DFT results

ωB97M-V/SMD//B3LYP-D4 with no outer waters run on aqueous [Cu(NH2OH)2(H2O)4]²⁺ ion, octahedral, doublet, ligand bound by 1 O on N and 1 amine N, protonated at O on N and amine N; ligand, in any protonation state: hydroxylamine finished: HOMO energy = -10.408 eV, LUMO energy (may be a diffuse state) = -0.716 eV, continuum solvation energy = -885.6 kJ/mol, dipole moment (about the center of mass) = 9.53 D
ωB97M-V/SMD//B3LYP-D4 with no outer waters run on [Zn(C7H5O2)(H2O)5]⁺(aq), octahedral, singlet, ligand bound by 1 carboxyl O; ligand, in any protonation state: benzoate finished: HOMO energy = -9.504 eV, LUMO energy (may be a diffuse state) = 0.384 eV, continuum solvation energy = -349.3 kJ/mol, dipole moment (about the center of mass) = 18.63 D
ωB97M-V/SMD//B3LYP-D4 with no outer waters run on aqueous [Al(C10H12N2O8)(OH)]²⁻, octahedral, singlet, ligand bound by 2 amine N and 3 carboxyl O; ligand, in any protonation state: ethylenediaminetetraacetate finished: HOMO energy = -9.279 eV, LUMO energy (may be a diffuse state) = 0.829 eV, continuum solvation energy = -760.4 kJ/mol, dipole moment (about the center of mass) = 15.12 D
ωB97M-V/SMD//B3LYP-D4 with no outer waters run on aqueous [Co(NH3)6]³⁺ ion, S = 0 state in an octahedral environment finished: HOMO energy = -12.407 eV, LUMO energy (may be a diffuse state) = 0.176 eV, continuum solvation energy = -1845.1 kJ/mol, dipole moment (about the center of mass) = 0.03 D
ωB97M-V/SMD//B3LYP-D4 with no outer waters run on water-solvated [CrF3(H2O)3] complex, S = 3/2 state in an octahedral environment (remark: a structure keeps a stray imaginary mode) finished: HOMO energy = -10.216 eV, LUMO energy (may be a diffuse state) = 0.575 eV, continuum solvation energy = -183.1 kJ/mol, dipole moment = 9.14 D
ωB97M-V/SMD//B3LYP-D4 with no outer waters run on aqueous [Al(C6H13NO4)(OH)(H2O)4]²⁺, octahedral, singlet, ligand bound by 1 carboxyl O, protonated at alcohol O ×2 and amine N; ligand, in any protonation state: bicinate finished: HOMO energy = -10.724 eV, LUMO energy (may be a diffuse state) = 0.454 eV, continuum solvation energy = -821.8 kJ/mol, dipole moment (about the center of mass) = 2.82 D
ωB97M-V/SMD//B3LYP-D4 with no outer waters run on aqueous [Fe(C2H8N2)(H2O)4]²⁺ ion, octahedral, quintet, ligand bound by 2 amine N; ligand, in any protonation state: ethylenediamine finished: HOMO energy = -8.653 eV, LUMO energy (may be a diffuse state) = 0.462 eV, continuum solvation energy = -835.0 kJ/mol, dipole moment (about the center of mass) = 2.60 D
ωB97M-V/SMD//B3LYP-D4 with no outer waters run on aqueous [Co(SO4)2(H2O)4]²⁻, octahedral, quartet, ligand bound by 2 sulfuryl O; ligand, in any protonation state: sulfate finished: HOMO energy = -9.560 eV, LUMO energy (may be a diffuse state) = 0.728 eV, continuum solvation energy = -837.8 kJ/mol, dipole moment (about the center of mass) = 16.69 D
ωB97M-V/SMD//B3LYP-D4 with no outer waters run on aqueous [Ru(C3H4N2)2(H2O)4]³⁺ ion, octahedral, doublet, ligand bound by 2 ring N, protonated at ring N ×2; ligand, in any protonation state: imidazole finished: HOMO energy = -9.649 eV, LUMO energy (may be a diffuse state) = -1.831 eV, continuum solvation energy = -1658.2 kJ/mol, dipole moment (about the center of mass) = 8.58 D
ωB97M-V/SMD//B3LYP-D4 with no outer waters run on [VF2(OH)(H2O)3]⁺(aq), octahedral, S = 1/2 finished: HOMO energy = -11.200 eV, LUMO energy (may be a diffuse state) = -1.419 eV, continuum solvation energy = -369.6 kJ/mol, dipole moment (about the center of mass) = 12.14 D
ωB97M-V/SMD//B3LYP-D4 with no outer waters run on aqueous [AuCl(H2O)3]²⁺ ion, singlet with a square-planar ligand arrangement finished: HOMO energy = -11.778 eV, LUMO energy (may be a diffuse state) = -3.119 eV, continuum solvation energy = -1056.5 kJ/mol, dipole moment (about the center of mass) = 12.34 D
ωB97M-V/SMD//B3LYP-D4 with no outer waters run on CH5N (solvent: water), singlet; ligand, in any protonation state: methylamine finished: HOMO energy = -9.312 eV, LUMO energy (may be a diffuse state) = 1.459 eV, continuum solvation energy = -15.6 kJ/mol, dipole moment = 1.86 D
ωB97M-V/SMD//B3LYP-D4 with no outer waters run on [MoOF5(OH)]³⁻ dissolved in water, pentagonal bipyramidal, doublet finished: HOMO energy = -6.736 eV, LUMO energy (may be a diffuse state) = 0.987 eV, continuum solvation energy = -1888.8 kJ/mol, dipole moment (about the center of mass) = 1.89 D
ωB97M-V/SMD//B3LYP-D4 with no outer waters run on aqueous [TeO(OH)5]⁻, octahedral, singlet finished: HOMO energy = -10.301 eV, LUMO energy (may be a diffuse state) = -0.011 eV, continuum solvation energy = -340.0 kJ/mol, dipole moment (about the center of mass) = 10.99 D
ωB97M-V/SMD//B3LYP-D4 with no outer waters run on water-solvated [Ni(S2O3)(H2O)5] complex, octahedral, triplet, ligand bound by 1 S; ligand, in any protonation state: thiosulfate finished: HOMO energy = -8.632 eV, LUMO energy (may be a diffuse state) = 0.485 eV, continuum solvation energy = -286.0 kJ/mol, dipole moment = 26.90 D
ωB97M-V/SMD//B3LYP-D4 with no outer waters run on [TiCl3(H2O)3]⁺(aq), S = 0 state in an octahedral environment finished: HOMO energy = -11.079 eV, LUMO energy (may be a diffuse state) = -1.741 eV, continuum solvation energy = -384.5 kJ/mol, dipole moment (about the center of mass) = 18.20 D
ωB97M-V/SMD//B3LYP-D4 with no outer waters run on [Ru(C4H4O5)(H2O)4]⁺(aq), octahedral, doublet, ligand bound by 1 alcohol O and 1 carboxyl O, protonated at carboxyl O; ligand, in any protonation state: L-malate finished: HOMO energy = -9.138 eV, LUMO energy (may be a diffuse state) = -0.575 eV, continuum solvation energy = -418.8 kJ/mol, dipole moment (about the center of mass) = 18.42 D
ωB97M-V/SMD//B3LYP-D4 with no outer waters run on [Sn(HO2)(OH)5]2- (solvent: water), octahedral, singlet, ligand bound by 1 O, protonated at O; ligand, in any protonation state: peroxide finished: HOMO energy = -8.775 eV, LUMO energy (may be a diffuse state) = 0.635 eV, continuum solvation energy = -898.4 kJ/mol, dipole moment (about the center of mass) = 6.50 D
ωB97M-V/SMD//B3LYP-D4 with no outer waters run on [MoOF5(OH)]2- (solvent: water), pentagonal-bipyramidal geometry, singlet state finished: HOMO energy = -10.631 eV, LUMO energy (may be a diffuse state) = -0.024 eV, continuum solvation energy = -850.5 kJ/mol, dipole moment (about the center of mass) = 3.26 D
ωB97M-V/SMD//B3LYP-D4 with no outer waters run on aqueous [Ni(CH2N5)(H2O)5]⁺, octahedral, triplet, ligand bound by 1 ring N; ligand, in any protonation state: 5-aminotetrazolate finished: HOMO energy = -9.476 eV, LUMO energy (may be a diffuse state) = 0.516 eV, continuum solvation energy = -382.2 kJ/mol, dipole moment (about the center of mass) = 14.24 D
ωB97M-V/SMD//B3LYP-D4 with no outer waters run on aqueous [MoO2(C6H5O2)2], distorted octahedral, singlet, ligand bound by 2 phenolic O and 2 phenolic OH, protonated at coordinated phenolic O ×2; ligand, in any protonation state: catecholate finished: HOMO energy = -8.539 eV, LUMO energy (may be a diffuse state) = -0.107 eV, continuum solvation energy = -99.1 kJ/mol, dipole moment = 12.22 D
ωB97M-V/SMD//B3LYP-D4 with no outer waters run on [Hg(NH3)(OH)(H2O)2]⁺(aq), distorted seesaw, singlet finished: HOMO energy = -10.873 eV, LUMO energy (may be a diffuse state) = 0.260 eV, continuum solvation energy = -362.9 kJ/mol, dipole moment (about the center of mass) = 13.77 D
ωB97M-V/SMD//B3LYP-D4 with no outer waters run on [Ni(C6H5O2)(H2O)4]⁺(aq), octahedral, triplet, ligand bound by 1 phenolic O and 1 phenolic OH, protonated at coordinated phenolic O; ligand, in any protonation state: catecholate finished: HOMO energy = -7.779 eV, LUMO energy (may be a diffuse state) = 0.488 eV, continuum solvation energy = -339.6 kJ/mol, dipole moment (about the center of mass) = 13.34 D
ωB97M-V/SMD//B3LYP-D4 with no outer waters run on aqueous [Ru(C10H8N2)(H2O)4]³⁺ ion, octahedral, doublet, ligand bound by 2 ring N; ligand, in any protonation state: 2,2′-bipyridine finished: HOMO energy = -9.631 eV, LUMO energy (may be a diffuse state) = -1.862 eV, continuum solvation energy = -1644.7 kJ/mol, dipole moment (about the center of mass) = 9.19 D
ωB97M-V/SMD//B3LYP-D4 with no outer waters run on aqueous species RuO3(OH)(H2O)⁻, trigonal bipyramidal, triplet finished: HOMO energy = -9.018 eV, LUMO energy (may be a diffuse state) = -0.591 eV, continuum solvation energy = -328.4 kJ/mol, dipole moment (about the center of mass) = 7.52 D
ωB97M-V/SMD//B3LYP-D4 with no outer waters run on aqueous [MoCl5(H2O)], octahedral, doublet finished: HOMO energy = -10.129 eV, LUMO energy (may be a diffuse state) = -3.371 eV, continuum solvation energy = -51.1 kJ/mol, dipole moment = 7.00 D
ωB97M-V/SMD//B3LYP-D4 with no outer waters run on [Ni(NH3)2(OH)(H2O)3]⁺(aq), octahedral, spin multiplicity 3 finished: HOMO energy = -9.276 eV, LUMO energy (may be a diffuse state) = 0.593 eV, continuum solvation energy = -317.6 kJ/mol, dipole moment (about the center of mass) = 8.29 D
ωB97M-V/SMD//B3LYP-D4 with no outer waters run on water-solvated [HfF(OH)3(H2O)2] complex, distorted octahedral structure, 2S + 1 = 1 finished: HOMO energy = -10.765 eV, LUMO energy (may be a diffuse state) = 0.604 eV, continuum solvation energy = -186.5 kJ/mol, dipole moment = 13.91 D
ωB97M-V/SMD//B3LYP-D4 with no outer waters run on aqueous [VCl(OH)2(H2O)3], octahedral, triplet finished: HOMO energy = -8.832 eV, LUMO energy (may be a diffuse state) = 0.541 eV, continuum solvation energy = -175.4 kJ/mol, dipole moment = 12.39 D
ωB97M-V/SMD//B3LYP-D4 with no outer waters run on water-solvated [Co(C2H6O7P2)(H2O)4] complex, octahedral, quartet, ligand bound by 2 phosphoryl O, protonated at alcohol O and phosphoryl O ×2; ligand, in any protonation state: 1-hydroxyethane-1,1-diphosphonate finished: HOMO energy = -9.644 eV, LUMO energy (may be a diffuse state) = 0.567 eV, continuum solvation energy = -235.7 kJ/mol, dipole moment = 15.50 D
ωB97M-V/SMD//B3LYP-D4 with no outer waters run on [NiF(H2O)5]⁺(aq), octahedral, spin multiplicity 3 finished: HOMO energy = -10.539 eV, LUMO energy (may be a diffuse state) = 0.488 eV, continuum solvation energy = -361.5 kJ/mol, dipole moment (about the center of mass) = 8.27 D
ωB97M-V/SMD//B3LYP-D4 with no outer waters run on aqueous [NbO(O2)(OH)(H2O)3], distorted pentagonal bipyramidal, singlet, ligand bound by 2 O; ligand, in any protonation state: peroxide finished: HOMO energy = -9.162 eV, LUMO energy (may be a diffuse state) = 0.630 eV, continuum solvation energy = -217.3 kJ/mol, dipole moment = 14.41 D